Relaxed structures from a DFT study of SiH2I adsorbed on Si-terminated MnP-type RhSi(011) (axes b < a < c) precovered with 8.2 I per nm²

They can include metastable forms and reference structures, such as a clean host or a free molecule. Learned potentials proposed many of the starting structures, and made any amorphous part.

A slab (H2I14Rh48Si49), relaxed in rev-vdW-DF2 with the first 48 atoms held:
113
Lattice="13.2151 0 0 -5.5688 11.9845 0 0 0 25" pbc="T T F"
Si 12.645 1.027 6
Si 5.431 1.414 6
Si 7.949 4.023 6
Si 0.735 4.41 6
Si 3.253 7.019 6
Si 9.255 7.406 6
Si -1.443 10.016 6
Si 4.559 10.403 6
Rh 10.353 0.718 6.726
Rh 1.421 2.201 6.726
Rh 5.657 3.714 6.726
Rh 9.94 5.197 6.726
Rh 0.961 6.71 6.726
Rh 5.244 8.194 6.726
Rh -3.735 9.707 6.726
Rh 0.548 11.19 6.726
Rh 3.475 0.243 6.992
Rh 7.711 1.756 6.992
Rh -1.221 3.239 6.992
Rh 3.015 4.752 6.992
Rh 7.298 6.235 6.992
Rh -1.681 7.748 6.992
Rh 2.602 9.231 6.992
Rh 6.838 10.744 6.992
Si 3.701 2.543 7.718
Si 9.702 2.93 7.718
Si -0.995 5.539 7.718
Si 5.006 5.926 7.718
Si 7.524 8.535 7.718
Si 0.31 8.922 7.718
Si 2.828 11.531 7.718
Si -4.386 11.918 7.718
Si 0.161 2.173 8.795
Si 6.162 2.559 8.795
Si 8.68 5.169 8.795
Si 1.466 5.556 8.795
Si 3.984 8.165 8.795
Si -3.23 8.552 8.795
Si -0.712 11.161 8.795
Si 5.289 11.548 8.795
Rh 6.848 0.35 9.521
Rh 11.084 1.863 9.521
Rh 2.152 3.346 9.521
Rh 6.388 4.859 9.521
Rh -2.544 6.343 9.521
Rh 1.692 7.856 9.521
Rh 5.975 9.339 9.521
Rh -3.004 10.852 9.521
Rh 8.455 2.952 9.748
Rh 4.23 1.395 9.76
Rh -0.477 4.406 9.776
Rh 3.759 5.935 9.795
Rh 8.059 7.402 9.806
Rh -0.957 8.905 9.764
Rh 3.357 10.391 9.809
Rh 7.569 11.928 9.8
Si 9.097 0.746 10.461
Si 1.967 1.056 10.492
Si 4.433 3.707 10.496
Si 10.46 4.071 10.497
Si -0.287 6.716 10.51
Si 5.789 7.055 10.508
Si 8.235 9.73 10.493
Si 1.064 10.055 10.51
Si 0.881 3.426 11.541
Si 5.622 0.398 11.648
Si 11.587 0.771 11.604
Si 6.912 3.729 11.637
Si 9.454 6.367 11.612
Si 2.255 6.809 11.602
Si 4.77 9.363 11.609
Si -2.442 9.806 11.632
Rh 7.656 1.528 12.173
Rh 3.312 0.109 12.341
Rh -1.377 3.067 12.279
Rh 2.934 4.583 12.262
Rh 7.162 6.035 12.334
Rh -1.766 7.547 12.326
Rh 6.756 10.538 12.335
Rh 2.46 9.073 12.357
Rh 0.667 1.139 12.477
Rh 4.958 2.612 12.494
Rh 9.215 4.065 12.508
Rh 0.3 5.62 12.524
Rh 4.554 7.098 12.524
Rh 8.793 8.575 12.46
Rh -0.182 10.097 12.457
Rh 4.094 11.569 12.464
Si 2.619 2.35 13.113
Si -1.933 5.215 13.338
Si 0.448 7.929 13.335
Si -4.222 10.957 13.335
Si 1.791 11.33 13.257
Si 5.138 4.872 13.361
Si 6.598 8.196 13.375
Si 9.631 1.854 13.479
I -0.668 2.003 14.672
I 1.684 4.672 14.677
I 8.148 5.125 14.676
I 3.349 8.008 14.707
I -2.956 8.217 14.651
I 5.404 10.902 14.657
I 4.189 1.19 14.84
Si 9.166 2.127 15.844
I 1.625 11.419 15.77
I 0.236 8.131 15.948
I -4.252 11.195 15.942
I 4.976 4.63 15.973
I -1.663 5.186 15.976
I 6.738 8.046 16.008
H 7.714 2.31 16.12
H 9.825 3.415 16.172
I 10.184 0.804 17.731

A slab (H2I14Rh48Si49), relaxed in rev-vdW-DF2 with the first 48 atoms held:
113
Lattice="13.2151 0 0 -5.5688 11.9845 0 0 0 25" pbc="T T F"
Si 12.645 1.027 6
Si 5.431 1.414 6
Si 7.949 4.023 6
Si 0.735 4.41 6
Si 3.253 7.019 6
Si 9.255 7.406 6
Si -1.443 10.016 6
Si 4.559 10.403 6
Rh 10.353 0.718 6.726
Rh 1.421 2.201 6.726
Rh 5.657 3.714 6.726
Rh 9.94 5.197 6.726
Rh 0.961 6.71 6.726
Rh 5.244 8.194 6.726
Rh -3.735 9.707 6.726
Rh 0.548 11.19 6.726
Rh 3.475 0.243 6.992
Rh 7.711 1.756 6.992
Rh -1.221 3.239 6.992
Rh 3.015 4.752 6.992
Rh 7.298 6.235 6.992
Rh -1.681 7.748 6.992
Rh 2.602 9.231 6.992
Rh 6.838 10.744 6.992
Si 3.701 2.543 7.718
Si 9.702 2.93 7.718
Si -0.995 5.539 7.718
Si 5.006 5.926 7.718
Si 7.524 8.535 7.718
Si 0.31 8.922 7.718
Si 2.828 11.531 7.718
Si -4.386 11.918 7.718
Si 0.161 2.173 8.795
Si 6.162 2.559 8.795
Si 8.68 5.169 8.795
Si 1.466 5.556 8.795
Si 3.984 8.165 8.795
Si -3.23 8.552 8.795
Si -0.712 11.161 8.795
Si 5.289 11.548 8.795
Rh 6.848 0.35 9.521
Rh 11.084 1.863 9.521
Rh 2.152 3.346 9.521
Rh 6.388 4.859 9.521
Rh -2.544 6.343 9.521
Rh 1.692 7.856 9.521
Rh 5.975 9.339 9.521
Rh -3.004 10.852 9.521
Rh 4.207 1.393 9.742
Rh 3.364 10.385 9.748
Rh 7.578 11.943 9.744
Rh 8.443 2.926 9.839
Rh -0.464 4.409 9.806
Rh 3.742 5.892 9.773
Rh 8.054 7.403 9.812
Rh -0.954 8.922 9.788
Si 1.105 10.058 10.442
Si 9.115 0.711 10.498
Si 1.947 1.085 10.466
Si 10.469 4.065 10.513
Si -0.289 6.732 10.492
Si 5.755 7.058 10.508
Si 8.215 9.738 10.468
Si 4.431 3.682 10.568
Si 5.575 0.483 11.542
Si 11.583 0.738 11.627
Si 0.934 3.384 11.598
Si 6.919 3.795 11.641
Si 9.457 6.369 11.613
Si 2.263 6.796 11.626
Si 4.761 9.406 11.65
Si -2.498 9.744 11.59
Rh 6.79 10.534 12.2
Rh 3.312 0.087 12.28
Rh -1.378 3.058 12.314
Rh 2.445 9.096 12.299
Rh 0.675 1.095 12.445
Rh 2.935 4.554 12.355
Rh 7.149 6.103 12.356
Rh -1.775 7.52 12.362
Rh -0.228 10.063 12.375
Rh 7.554 1.549 12.479
Rh 9.203 4.092 12.522
Rh 0.281 5.577 12.451
Rh 4.51 7.117 12.459
Rh 8.799 8.59 12.474
Rh 4.072 11.624 12.493
Rh 5.004 2.66 12.694
Si 1.707 11.287 13.073
Si 2.707 2.229 13.332
Si 0.481 7.954 13.306
Si 6.484 8.352 13.27
Si -4.366 10.922 13.345
Si 9.828 1.893 13.378
Si 5.143 4.981 13.377
Si -1.922 5.205 13.358
H 5 2.083 14.394
Si 6.59 1.885 14.633
I -0.418 2.048 14.634
I -1.199 11.152 14.592
I 1.699 5.173 14.662
I 8.161 5.255 14.697
I -3.027 8.095 14.688
I 3.263 10.209 14.815
H 7.07 3.12 15.272
I 6.16 8.431 15.784
I 9.696 1.693 15.95
I 0.506 8.193 15.916
I 2.771 2.089 15.98
I 4.946 5.018 15.981
I -1.766 5.081 15.985
I -4.551 10.96 15.962
I 6.359 0.733 16.949

A slab (H2I14Rh48Si49), relaxed in rev-vdW-DF2 with the first 48 atoms held:
113
Lattice="13.2151 0 0 -5.5688 11.9845 0 0 0 25" pbc="T T F"
Si 12.645 1.027 6
Si 5.431 1.414 6
Si 7.949 4.023 6
Si 0.735 4.41 6
Si 3.253 7.019 6
Si 9.255 7.406 6
Si -1.443 10.016 6
Si 4.559 10.403 6
Rh 10.353 0.718 6.726
Rh 1.421 2.201 6.726
Rh 5.657 3.714 6.726
Rh 9.94 5.197 6.726
Rh 0.961 6.71 6.726
Rh 5.244 8.194 6.726
Rh -3.735 9.707 6.726
Rh 0.548 11.19 6.726
Rh 3.475 0.243 6.992
Rh 7.711 1.756 6.992
Rh -1.221 3.239 6.992
Rh 3.015 4.752 6.992
Rh 7.298 6.235 6.992
Rh -1.681 7.748 6.992
Rh 2.602 9.231 6.992
Rh 6.838 10.744 6.992
Si 3.701 2.543 7.718
Si 9.702 2.93 7.718
Si -0.995 5.539 7.718
Si 5.006 5.926 7.718
Si 7.524 8.535 7.718
Si 0.31 8.922 7.718
Si 2.828 11.531 7.718
Si -4.386 11.918 7.718
Si 0.161 2.173 8.795
Si 6.162 2.559 8.795
Si 8.68 5.169 8.795
Si 1.466 5.556 8.795
Si 3.984 8.165 8.795
Si -3.23 8.552 8.795
Si -0.712 11.161 8.795
Si 5.289 11.548 8.795
Rh 6.848 0.35 9.521
Rh 11.084 1.863 9.521
Rh 2.152 3.346 9.521
Rh 6.388 4.859 9.521
Rh -2.544 6.343 9.521
Rh 1.692 7.856 9.521
Rh 5.975 9.339 9.521
Rh -3.004 10.852 9.521
Rh 7.577 11.93 9.747
Rh 4.217 1.409 9.774
Rh 8.452 2.937 9.801
Rh -0.463 4.403 9.795
Rh 3.74 5.91 9.76
Rh 8.055 7.401 9.819
Rh -0.95 8.932 9.804
Rh 3.366 10.387 9.753
Si 9.127 0.712 10.501
Si 1.941 1.065 10.493
Si 4.407 3.723 10.499
Si 10.477 4.064 10.505
Si -0.281 6.729 10.484
Si 5.759 7.064 10.514
Si 8.217 9.734 10.505
Si 1.114 10.041 10.461
Si 5.571 0.434 11.535
Si 11.608 0.721 11.617
Si 0.927 3.36 11.607
Si 6.938 3.816 11.606
Si 9.46 6.377 11.616
Si 2.264 6.81 11.634
Si -2.51 9.752 11.609
Si 4.784 9.408 11.662
Rh 6.818 10.533 12.246
Rh 3.325 0.054 12.29
Rh 7.608 1.584 12.276
Rh -1.367 3.031 12.293
Rh 2.919 4.553 12.294
Rh -1.761 7.529 12.334
Rh 2.462 9.102 12.324
Rh 7.153 6.078 12.369
Rh -0.198 10.09 12.424
Rh 0.701 1.073 12.502
Rh 4.964 2.618 12.517
Rh 9.239 4.098 12.525
Rh 0.272 5.571 12.451
Rh 4.521 7.107 12.462
Rh 8.806 8.586 12.521
Rh 4.094 11.622 12.505
Si 1.749 11.322 13.057
Si 2.738 2.192 13.341
Si 5.114 4.933 13.335
Si 0.499 7.941 13.308
Si 6.491 8.335 13.278
Si 9.816 1.881 13.395
Si -1.915 5.171 13.368
Si -4.397 10.907 13.553
I -0.57 1.917 14.64
I 1.66 5.05 14.636
I -1.347 10.95 14.629
I 6.338 1.765 14.67
I 8.04 5.036 14.714
I -3.043 7.867 14.669
I 3.247 10.281 14.861
I 6.09 8.464 15.753
I 2.757 1.942 15.95
I 4.863 4.999 15.942
I 0.537 8.116 15.915
I 9.501 1.744 16.03
I -1.753 4.988 16.001
Si -4.327 10.717 16.051
H 8.676 9.276 16.383
H -3.074 11.08 16.767
I 7.199 11.805 17.553

A slab (H2I14Rh48Si49), relaxed in rev-vdW-DF2 with the first 48 atoms held:
113
Lattice="13.2151 0 0 -5.5688 11.9845 0 0 0 25" pbc="T T F"
Si 12.645 1.027 6
Si 5.431 1.414 6
Si 7.949 4.023 6
Si 0.735 4.41 6
Si 3.253 7.019 6
Si 9.255 7.406 6
Si -1.443 10.016 6
Si 4.559 10.403 6
Rh 10.353 0.718 6.726
Rh 1.421 2.201 6.726
Rh 5.657 3.714 6.726
Rh 9.94 5.197 6.726
Rh 0.961 6.71 6.726
Rh 5.244 8.194 6.726
Rh -3.735 9.707 6.726
Rh 0.548 11.19 6.726
Rh 3.475 0.243 6.992
Rh 7.711 1.756 6.992
Rh -1.221 3.239 6.992
Rh 3.015 4.752 6.992
Rh 7.298 6.235 6.992
Rh -1.681 7.748 6.992
Rh 2.602 9.231 6.992
Rh 6.838 10.744 6.992
Si 3.701 2.543 7.718
Si 9.702 2.93 7.718
Si -0.995 5.539 7.718
Si 5.006 5.926 7.718
Si 7.524 8.535 7.718
Si 0.31 8.922 7.718
Si 2.828 11.531 7.718
Si -4.386 11.918 7.718
Si 0.161 2.173 8.795
Si 6.162 2.559 8.795
Si 8.68 5.169 8.795
Si 1.466 5.556 8.795
Si 3.984 8.165 8.795
Si -3.23 8.552 8.795
Si -0.712 11.161 8.795
Si 5.289 11.548 8.795
Rh 6.848 0.35 9.521
Rh 11.084 1.863 9.521
Rh 2.152 3.346 9.521
Rh 6.388 4.859 9.521
Rh -2.544 6.343 9.521
Rh 1.692 7.856 9.521
Rh 5.975 9.339 9.521
Rh -3.004 10.852 9.521
Rh -0.452 4.403 9.736
Rh 4.234 1.417 9.784
Rh 8.444 2.929 9.814
Rh 3.748 5.927 9.794
Rh 8.056 7.406 9.808
Rh -0.943 8.917 9.775
Rh 3.349 10.378 9.756
Rh 7.565 11.906 9.761
Si -0.272 6.708 10.446
Si 9.107 0.707 10.517
Si 1.927 1.084 10.489
Si 4.396 3.725 10.51
Si 10.49 4.076 10.465
Si 5.783 7.069 10.489
Si 1.084 10.06 10.479
Si 8.218 9.707 10.554
Si 5.657 0.406 11.597
Si 11.639 0.792 11.649
Si 0.894 3.329 11.622
Si 6.907 3.779 11.615
Si 9.417 6.39 11.634
Si 2.22 6.747 11.597
Si 4.778 9.427 11.628
Si -2.456 9.701 11.554
Rh 3.358 0.096 12.23
Rh -1.417 3.118 12.205
Rh 2.884 4.52 12.317
Rh -1.806 7.487 12.288
Rh 2.453 9.069 12.281
Rh 7.611 1.546 12.365
Rh 9.174 4.088 12.444
Rh 7.131 6.082 12.369
Rh 6.784 10.556 12.362
Rh 0.714 1.101 12.494
Rh 4.95 2.617 12.524
Rh 0.259 5.589 12.451
Rh 4.485 7.079 12.452
Rh -0.198 10.076 12.464
Rh 4.098 11.593 12.471
Rh 8.836 8.62 12.706
Si 6.513 8.284 13.24
Si -4.084 10.89 13.173
Si 9.937 1.918 13.276
Si -1.968 5.19 13.298
Si 0.382 7.906 13.321
Si 1.854 11.201 13.31
Si 2.694 2.199 13.382
Si 5.065 4.934 13.379
H -2.142 7.603 13.838
I 3.338 8.026 14.639
I -1.575 10.92 14.6
I 6.276 1.892 14.706
I 1.44 4.783 14.659
I 8.083 5.013 14.678
I 7.405 11.865 14.857
Si 9.031 8.412 15.17
I 10.084 1.665 15.802
H 9.536 7.138 15.754
I -1.907 5.034 15.904
I 0.004 7.977 15.907
I 6.523 8.379 15.924
I 2.034 10.984 15.929
I 2.663 1.843 16.01
I 4.836 4.978 15.999
I -3.52 9.733 17.296

A slab (H2I14Rh48Si49), relaxed in rev-vdW-DF2 with the first 48 atoms held:
113
Lattice="13.2151 0 0 -5.5688 11.9845 0 0 0 25" pbc="T T F"
Si 12.645 1.027 6
Si 5.431 1.414 6
Si 7.949 4.023 6
Si 0.735 4.41 6
Si 3.253 7.019 6
Si 9.255 7.406 6
Si -1.443 10.016 6
Si 4.559 10.403 6
Rh 10.353 0.718 6.726
Rh 1.421 2.201 6.726
Rh 5.657 3.714 6.726
Rh 9.94 5.197 6.726
Rh 0.961 6.71 6.726
Rh 5.244 8.194 6.726
Rh -3.735 9.707 6.726
Rh 0.548 11.19 6.726
Rh 3.475 0.243 6.992
Rh 7.711 1.756 6.992
Rh -1.221 3.239 6.992
Rh 3.015 4.752 6.992
Rh 7.298 6.235 6.992
Rh -1.681 7.748 6.992
Rh 2.602 9.231 6.992
Rh 6.838 10.744 6.992
Si 3.701 2.543 7.718
Si 9.702 2.93 7.718
Si -0.995 5.539 7.718
Si 5.006 5.926 7.718
Si 7.524 8.535 7.718
Si 0.31 8.922 7.718
Si 2.828 11.531 7.718
Si -4.386 11.918 7.718
Si 0.161 2.173 8.795
Si 6.162 2.559 8.795
Si 8.68 5.169 8.795
Si 1.466 5.556 8.795
Si 3.984 8.165 8.795
Si -3.23 8.552 8.795
Si -0.712 11.161 8.795
Si 5.289 11.548 8.795
Rh 6.848 0.35 9.521
Rh 11.084 1.863 9.521
Rh 2.152 3.346 9.521
Rh 6.388 4.859 9.521
Rh -2.544 6.343 9.521
Rh 1.692 7.856 9.521
Rh 5.975 9.339 9.521
Rh -3.004 10.852 9.521
Rh 3.373 10.405 9.743
Rh 4.237 1.404 9.806
Rh 8.456 2.923 9.786
Rh -0.479 4.376 9.762
Rh 3.744 5.929 9.756
Rh 8.056 7.399 9.804
Rh -0.942 8.932 9.796
Rh 7.575 11.924 9.799
Si 9.107 0.72 10.493
Si 1.958 1.078 10.503
Si 4.385 3.737 10.47
Si 10.476 4.065 10.533
Si -0.279 6.699 10.487
Si 5.762 7.073 10.511
Si 8.22 9.715 10.509
Si 1.102 10.06 10.467
Si 5.623 0.355 11.598
Si 11.621 0.775 11.604
Si 0.956 3.414 11.64
Si 7.016 3.741 11.557
Si 9.494 6.384 11.614
Si 2.258 6.78 11.649
Si 4.725 9.332 11.616
Si -2.479 9.784 11.611
Rh 2.416 9.096 12.197
Rh 7.603 1.527 12.335
Rh -1.362 3.082 12.325
Rh 2.958 4.565 12.322
Rh 7.187 6.064 12.314
Rh -1.753 7.572 12.282
Rh 6.721 10.524 12.305
Rh 3.304 0.073 12.367
Rh 0.278 5.592 12.433
Rh 0.68 1.108 12.475
Rh 4.974 2.573 12.451
Rh 4.556 7.114 12.508
Rh 8.774 8.597 12.522
Rh -0.188 10.1 12.474
Rh 4.085 11.586 12.489
Rh 9.255 4.12 12.573
Si 5.256 4.863 13.059
Si 0.549 7.892 13.239
Si 2.73 2.296 13.325
Si 9.798 1.908 13.375
Si -1.915 5.299 13.399
Si 6.52 8.206 13.406
Si -4.316 10.921 13.371
Si 1.893 11.107 13.371
I 6.222 1.881 14.68
I -0.482 2.018 14.672
I 7.911 4.985 14.733
I -3.033 7.838 14.654
I 5.326 10.758 14.654
I -1.324 10.985 14.697
I 3.633 5.806 14.853
Si -1.526 4.972 15.793
I 0.572 7.513 15.755
I 2.802 2.425 15.913
H 10.796 3.775 15.89
I 9.466 1.782 16.038
I 6.513 7.855 16.043
I 1.988 10.765 15.977
I -4.514 10.939 15.985
H -0.151 4.578 16.203
I -2.461 6.152 17.82

A slab (I13Rh48Si48), relaxed in rev-vdW-DF2 with the first 48 atoms held:
109
Lattice="13.2151 0 0 -5.5688 11.9845 0 0 0 25" pbc="T T F"
Si 12.645 1.027 6
Si 5.431 1.414 6
Si 7.949 4.023 6
Si 0.735 4.41 6
Si 3.253 7.019 6
Si 9.255 7.406 6
Si -1.443 10.016 6
Si 4.559 10.403 6
Rh 10.353 0.718 6.726
Rh 1.421 2.201 6.726
Rh 5.657 3.714 6.726
Rh 9.94 5.197 6.726
Rh 0.961 6.71 6.726
Rh 5.244 8.194 6.726
Rh -3.735 9.707 6.726
Rh 0.548 11.19 6.726
Rh 3.475 0.243 6.992
Rh 7.711 1.756 6.992
Rh -1.221 3.239 6.992
Rh 3.015 4.752 6.992
Rh 7.298 6.235 6.992
Rh -1.681 7.748 6.992
Rh 2.602 9.231 6.992
Rh 6.838 10.744 6.992
Si 3.701 2.543 7.718
Si 9.702 2.93 7.718
Si -0.995 5.539 7.718
Si 5.006 5.926 7.718
Si 7.524 8.535 7.718
Si 0.31 8.922 7.718
Si 2.828 11.531 7.718
Si -4.386 11.918 7.718
Si 0.161 2.173 8.795
Si 6.162 2.559 8.795
Si 8.68 5.169 8.795
Si 1.466 5.556 8.795
Si 3.984 8.165 8.795
Si -3.23 8.552 8.795
Si -0.712 11.161 8.795
Si 5.289 11.548 8.795
Rh 6.848 0.35 9.521
Rh 11.084 1.863 9.521
Rh 2.152 3.346 9.521
Rh 6.388 4.859 9.521
Rh -2.544 6.343 9.521
Rh 1.692 7.856 9.521
Rh 5.975 9.339 9.521
Rh -3.004 10.852 9.521
Rh 4.199 1.384 9.749
Rh 7.576 11.94 9.744
Rh 8.457 2.951 9.765
Rh -0.462 4.408 9.793
Rh 3.741 5.911 9.764
Rh 8.057 7.405 9.812
Rh -0.949 8.935 9.798
Rh 3.371 10.388 9.755
Si 9.103 0.733 10.495
Si 1.947 1.06 10.515
Si 4.399 3.702 10.509
Si 10.473 4.064 10.504
Si -0.289 6.736 10.491
Si 5.757 7.064 10.512
Si 8.218 9.74 10.482
Si 1.112 10.067 10.47
Si 5.579 0.469 11.558
Si 11.582 0.722 11.62
Si 0.911 3.378 11.605
Si 6.92 3.767 11.641
Si 9.462 6.361 11.622
Si 2.263 6.83 11.644
Si -2.494 9.77 11.621
Si 4.78 9.399 11.658
Rh 7.619 1.547 12.213
Rh 6.82 10.531 12.229
Rh -1.382 3.043 12.274
Rh 2.911 4.574 12.297
Rh 7.155 6.077 12.34
Rh 2.452 9.123 12.322
Rh 3.332 0.103 12.379
Rh -1.772 7.523 12.353
Rh -0.24 10.074 12.384
Rh 0.682 1.116 12.499
Rh 4.946 2.634 12.493
Rh 9.206 4.065 12.506
Rh 0.273 5.588 12.454
Rh 4.522 7.109 12.467
Rh 8.806 8.565 12.469
Rh 4.089 11.607 12.476
Si 1.686 11.39 13.129
Si 2.695 2.245 13.339
Si 5.138 4.905 13.292
Si -1.931 5.183 13.348
Si 0.484 7.96 13.299
Si 6.507 8.325 13.28
Si -4.297 10.926 13.339
Si 9.684 1.852 13.447
I 1.63 5.001 14.644
I -0.727 1.811 14.653
I 8.088 5.095 14.669
I -2.991 8.108 14.681
I -0.818 11.412 14.68
I 3.291 10.202 14.789
I 6.148 8.358 15.785
I 4.994 4.812 15.881
I 0.561 8.116 15.895
I -4.459 10.918 15.944
I 9.028 1.731 15.964
I 2.81 2.039 15.97
I -1.825 5.002 15.964
